DFT results

crystal & symmetry & method & conduction-band effective mass [m₀] \\
\hline
Cu2MnSiSe2Te2 & Fmm2 & LMBJ & 1.32 \\